Calculated properties

DFT (PBEsol) run on (0001) VGe2 surface (P6222), 8.8 Å film finished: electronic DOS in a window of about ±0.2 eV centered on the Fermi energy = 0.801 states/eV per atom, near-E_F spin polarization = 1.24 %, largest single-site spin moment (m_max) = 1.205 μB
DFT (PBEsol) run on (110) RhCuAl2 surface (P4/mmm), 8.4 Å film finished: average nearest-neighbor distance = 2.533 Å, geometric slab thickness excluding atomic radii = 6.454 Å, shortest nearest-neighbor distance = 2.471 Å
PET-OMat-S+D3(BJ) (machine-learned potential) run on Cd4HgSe5 (Imm2) finished: ΔH_f = -0.47 eV per atom
MS2 run on Al2Cu, thin (110)-oriented layer, about 12 Å thick finished: work function φ = 4.54 eV
DFT-LDA run on InAl5N6 (R3), neutral Al vacancy (site 1 of 3), 24-atom cell, from the pure elements (remark: doubtful: it includes the strain energy of another functional's geometry) finished: formation energy E_f = 9.42 eV
r2SCAN+D3(BJ) run on lonsdaleite (C) (P63/mmc), (0001) surface, 12.5 Å film, hydrogen-capped finished: conduction band minimum below the vacuum level = 0.43 eV
PW91 run on (001) rock-salt ScP surface (Fm-3m), 5.3 Å film finished: calculated E_g = 0.00 eV [experiment: bulk ScP (Fm-3m): band gap 1.1 eV (p to d gap)]
HSE03 run on (11-20) wurtzite CdO surface, 5.5 Å film finished: conduction band minimum below the vacuum level = 4.63 eV
WC run on (110) L10 NiZn surface, 9.4 Å film (remark: doubtful) finished: work function φ = 4.61 eV
DFT (r2SCAN) run on NaAgSe (P4/nmm), neutral Na vacancy, 24-atom cell, from the pure elements (remark: doubtful: it includes the strain energy of another functional's geometry) finished: formation energy E_f = 2.39 eV
DFT (PBEsol) run on orthorhombic TiNiSi (Pnma), (010) surface, 5.4 Å film finished: surface energy γ = 2.81 J/m2
PBE+D3(BJ) run on 1T-TaSe2 (P-3m1), substitutional In impurity at the Ta site, under -3% of biaxial strain in the (0001) plane, 1 in 9 finished: electronic DOS in a window of about ±0.4 eV centered on the Fermi energy = 0.497 states/eV per atom